amorphous 10:1:1 indium-gallium-zinc oxide, O atom (bonded to 3 In; 3.04 Å from the defect) at an O vacancy (charge 0; the missing O was bonded to 4 In; nearest metals In at 2.0 Å, In at 2.0 Å, In at 2.5 Å, In at 3.0 Å and Zn at 3.4 Å)
functional: LAK on r2SCAN geometries
remark: such values missed their lab check; a learned potential made the glass; it may ionize in a larger cell
quadrupole coupling C_Q of ¹⁷O: 3.68 MHz

freestanding HfO2 membrane with (011) faces and 8 cation layers, derived from the polar oIII polymorph (Pca2_1), polar axis c, with 3 NH3 taken up on each face per 37 Å² cell
functional: r2SCAN+rVV10
remark: not checked against measurements; includes the effect of the field from its faces' net charge
excess energy per surface area (mean of both faces, relative to the crystal and free NH3 at 0 K): 0.603 J/m²
energy relative to the bulk monoclinic (P21/c) phase and free NH3 at 0 K: 219.4 meV per cation

splitting of the silicon model compound SiH2(SiH3)-SiH3 at the Si-Si bond by the F⁻ anion in water, 1 further explicit water, etchant at 1 mol/L, associative path
functional: PBE0-D3(BJ)/SMD//B3LYP-D4
remark: this method missed its lab check; no saddle was found, so a constrained structure stands in for it; with so few waters the separated reactants lie too high, so the etchant seems too reactive
Gibbs energy of the third transition state relative to the separated reactants (Si-O forms, 25 °C): 70.7 kJ/mol

gas-phase dissociative ionization e⁻ + Ta(allyl)Cl4 → TaCl4 + allyl⁺ + 2 e⁻
functional: ωB97M-V//ωB97X-D3(BJ)
remark: not checked against measurements
thermochemical threshold energy at 0 K: 9.86 eV

Ca-substituted wurtzite ZnO (8.33% cation-site substitution), stress-free, one quasi-random Zn44Ca4O48 cell, single domain
functional: HSE06 hybrid DFT
remark: not checked against measurements
piezoelectric constant e33: 1.31 C/m²
piezoelectric constant e31: -0.57 C/m²
piezoelectric constant e15: -0.41 C/m²
piezoelectric constant e31,f of a clamped film: -1.29 C/m²

α-quartz germania (P3_121), aluminum incorporated on the germanium sublattice
functional: DD-RSH-CAM
remark: this method missed its lab check on levels
emission width at 300 K (electron capture at charge 0): 0.87 eV

the reaction Ru(cyclo[CCHCHCHCHCH])(chd)* → Ru(chd)* + cyclo[CCHCHCHCHCH]* on Ru(0001) precovered with 7.5 CO per nm², 1.59 nm² cell, chd: 1,3-cyclohexadiene
functional: RPBE//rev-vdW-DF2
remark: the clean surface's cell may differ in width
energy of the transition state less that on the clean surface, both relative to the gas: 2.76 eV

monoclinic zirconium dioxide, copper incorporated on the zirconium sublattice, charge 0, spin 1/2, about C1 symmetry, nucleus: O with 1 Cu at 1.86 Å and 2 Zr at 2.14 to 2.20 Å, 2.77 Å from the atom with the most spin
functional: HSE06 hybrid DFT
isotropic ¹⁷O hyperfine coupling a: -6.94 MHz
axial ¹⁷O hyperfine coupling b (A∥ = a + 2b): -4.68 MHz
quadrupole coupling eQVzz/h of ¹⁷O: -7.14 MHz
field-gradient asymmetry η: 0.44
net spin on the atom (in its Voronoi cell): 0.027 electrons
net s spin on the atom (in its PAW sphere): 0.001 electrons

Mo–O bond scission of MoO* to Mo* + O* over Mo(110)
functional: rev-vdW-DF2
remark: this method puts whole depositions too far uphill
reaction energy (each species adsorbed separately): -0.46 eV

amorphous 1:3:2 indium-gallium-zinc oxide, O atom (bonded to 1 Ga and 3 Zn; 3.46 Å from the defect) at interstitial H (charge -1; as a hydroxyl; nearest metals Zn at 2.3 Å, Ga at 2.4 Å, Ga at 2.4 Å, In at 2.8 Å and In at 3.2 Å)
functional: HSE06 on r2SCAN geometries
remark: such values missed their lab check; a learned potential made the glass; metals trap two of the electrons, and in HSE06 such forms are almost never as stable as charge +1; includes a lasting rearrangement of the glass
quadrupole coupling C_Q of ¹⁷O: -2.77 MHz

wurtzite-type AlN with zinc substituted on 4.17% and tantalum on 2.08% of the cation sites, stress-free, one quasi-random Al45Zn2TaN48 cell, single domain
functional: DFT-LDA
remark: not checked against measurements
elastic constant C11: 381 GPa
elastic constant C12: 144 GPa
elastic constant C13: 116 GPa
elastic constant C33: 351 GPa
elastic constant C44: 109 GPa

gaseous SnCl3(NHMe), name: trichloro(methylamido)tin
functional: ωB97M-V//ωB97X-D3(BJ)
Cl 3p share of the extra electron's orbital in the relaxed anion: 40 %
Sn 5s share of the extra electron's orbital in the relaxed anion: 31 %
Sn 5p share of the extra electron's orbital in the relaxed anion: 20 %
root-mean-square radius of the extra electron's orbital in the relaxed anion: 2.2 Å

gas-phase reaction Zr(SiH3)Cl3 → Zr(SiH3)Cl2 + Cl
functional: CCSD(T)//PBE0-D3(BJ)
remark: not checked against measurements
bond dissociation enthalpy at 298 K: 495.3 kJ/mol

amorphous Al2O3 on amorphous InGa3Zn2O8, model's 2 O atoms bonded to three Ga and one Zn in the amorphous InGa3Zn2O8 in a stack
functional: PBEsol on HSE06 geometries
remark: atoms' shifts narrowly missed their lab check; one small model of the interface
mean initial-state O 1s binding-energy shift (relative to the mean line inside the amorphous InGa3Zn2O8): 0.50 eV
lowest initial-state O 1s binding-energy shift (relative to the mean line inside the amorphous InGa3Zn2O8): 0.11 eV
highest initial-state O 1s binding-energy shift (relative to the mean line inside the amorphous InGa3Zn2O8): 0.88 eV

the gas-phase reaction Ir(Me-amd)(C2H4)2 + NH3 → Ir(NH2)(C2H4)2 + HMe-amd, Me-amd: N,N'-dimethylacetamidinato
functional: transition-state theory on ωB97M(2)//PBE0-D3(BJ)
remark: not checked against measurements; the saddle lies below the separated products; the reactants first form a complex; the barrier from the reactants' complex may be much higher
log10 of the rate per molecule in s⁻¹ under 100 Pa of the co-reactant (200 °C): -8.3
log10 of the rate per molecule in s⁻¹ under 100 Pa of the co-reactant (300 °C): -5.2
log10 of the rate per molecule in s⁻¹ under 100 Pa of the co-reactant (400 °C): -3.1

surface dissociation step CH3CHCH* + * → CH2CHCH* + H* on Al/Ir-terminated IrAl(110)
functional: r2SCAN+rVV10//rev-vdW-DF2
remark: the same calculation in rev-vdW-DF2 missed its lab check
activation barrier from the adsorbed reactant: 0.98 eV

cyclopentadienyl on the Ir(211) surface, 1.82 nm² cell
functional: rev-vdW-DF2
remark: not checked against measurements
mean formation energy per adsorbate (3.8 per nm², against CH4(g) and H2(g)): 4.36 eV

α-aluminum oxide, pair made of the oxygen self-interstitial and the oxygen self-interstitial, charge -1, spin 1/2, about C1 symmetry, nucleus: O with 4 Al at 1.81 to 2.03 Å, 4.05 Å from the atom with the most spin
functional: DD-PBE0 on HSE06 geometries
remark: this charge is never the stable one
isotropic ¹⁷O hyperfine coupling a: -24.7 MHz
axial ¹⁷O hyperfine coupling b (A∥ = a + 2b): -6.32 MHz
quadrupole coupling eQVzz/h of ¹⁷O: 1.97 MHz
net spin on the atom (in its Voronoi cell): 0.034 electrons

aqueous-phase deprotonation step [WO2(C2H4O2)(OH)2(H2O)] → [WO2(C2H3O2)(OH)2(H2O)]⁻ + H⁺, ligand, in any protonation state: acetate
functional: PBE0-D3(BJ)/SMD//B3LYP-D4 with no outer waters and a literature proton hydration energy
remark: the same calculation in ωB97M-V/SMD missed its lab check; the method's mean absolute error on like measurements is 4.1 log units
pKa at 25 °C: 2.6

HfF4(100), reaction HfBr* + F* + SiBr4(g) → HfBr2* + SiFBr3(g) at a top Hf atom (originally bonded to 6 F), 1.52 nm² cell
functional: RPBE//r2SCAN+rVV10
remark: not checked against measurements; a state may be metastable
reaction energy of the ligand's uptake: 0.30 eV

bare NiAl(110), Ni atom (in C3NiO3; bonded to 3 C, and to 2 Ni and Al of the surface) of reacted Ni(CO)4 (split into C3NiO3 (on Al and Ni) and CO (on Ni)), coverage 1.08 per nm²
functional: PBEsol ΔSCF on r2SCAN+rVV10 geometries
remark: its lab check passed, but had no case like this; other products may be lower; less sure for a transition metal in a compound
core-level Ni 2p3/2 binding energy (from the Fermi level, calibrated to one measured line): 853.76 eV
core-level Ni 2p3/2 binding-energy shift (relative to the substrate's own line): 0.88 eV

gas-phase dissociation AlMe(OEt) → Al(OEt) + CH3
functional: B2GP-PLYP-D3(BJ)//ωB97X-D3(BJ)
remark: not checked against measurements
bond dissociation energy at 0 K: 1.34 eV

oxygen vacancy with incorporated nitrogen near the interface between amorphous HfO2 and the amorphous In2O3 beneath it, 1.0 Å into the amorphous HfO2 from interface 1
functional: HISS
remark: one site in one model; not checked against measurements
binding energy (positive if bound) relative to a free N atom (charge +1 before and after): 3.47 eV
binding energy (positive if bound) relative to a free N atom (charge 0 before and after): 4.89 eV

Ti adatom on a free-standing GaSe monolayer containing a single top-layer Se vacancy
functional: RPBE on r2SCAN+rVV10 geometries
remark: not checked against measurements; may not be converged; a trap on the path costs more to leave; from below, a trap on the path costs more to leave; leaving the opening costs more
barrier to pass through the sheet from where it lands (from above): 0.72 eV
barrier to pass through the sheet from where it lands (from below): 0.00 eV

Al2Ti (Cmmm), interstitial Al, with the a axis shorter than b
functional: r2SCAN meta-GGA
remark: not checked against measurements
migration volume (along a): -0.1 Å³
Vineyard attempt frequency (along a): 8.0 THz
magnitude of the saddle's imaginary frequency (along a): 0.8 THz

rutile TiO2 supercell (8 formula units) containing 1 oxygen vacancy and 2 Al substituting for Ti, lowest arrangement found, (101) film strained 50% of the way to the lattice of MoO2, space group P1
functional: r2SCAN+rVV10
remark: not checked against measurements
strain energy relative to the stress-free cell: 37.7 meV per formula unit
mean in-plane stress (positive if tensile): 7.3 GPa
strain imposed on the film's plane through the basal lattice constant (positive if tensile): 3.47 %
strain imposed on the film's plane through lattice constant c (positive if tensile): -2.93 %

LuBr2⁺ + Br + 2e⁻ channel in electron ionization of gaseous LuBr3
functional: CCSD(T)//ωB97X-D3(BJ)
remark: not checked against measurements
thermochemical threshold energy at 0 K: 11.42 eV

wurtzite Al0.75Sc0.25N:Ge with 6.25% cation-site substitution and 2.08% of cation sites vacant for charge compensation, stress-free, one quasi-random Al32Sc12Ge3N48 cell
functional: r2SCAN+rVV10
effective coordination number of Al: 4.0
mean bond length of Al: 1.898 Å
effective coordination number of Sc: 4.0
mean bond length of Sc: 2.078 Å
effective coordination number of Ge: 3.9
mean bond length of Ge: 1.876 Å

atomic Cl adsorbed on Si0.5Ge0.5(100), with OH on each dimer's Si and H on its Ge, on alternate sides of the row, coverage 0.82 per nm²
functional: r2SCAN+rVV10
remark: one random arrangement of the alloy; a bond of the surface opens
shortest bond from adsorbate Cl to surface Si: 2.08 Å

one V atom on free-standing pristine monolayer 1H-MoS2
functional: RPBE on r2SCAN+rVV10 geometries
remark: not checked against measurements; assumes that the spin changes freely
barrier to pass through the sheet from where it lands: 2.48 eV

trimolybdenum silicide (Pm-3n), one F atom captured by the Si monovacancy, F next to 5 Mo
functional: r2SCAN meta-GGA
shortest F-Mo distance: 2.17 Å
distance of F from the nearest ideal Si site (a vacated one): 0.83 Å

single Co atom on freestanding graphene containing a V6 pore (one missing hexagon)
functional: r2SCAN+rVV10
remark: not checked against measurements; the atom falls into the opening, which then holds it; leaving the opening costs more
barrier to pass through the sheet from where it lands: 0.00 eV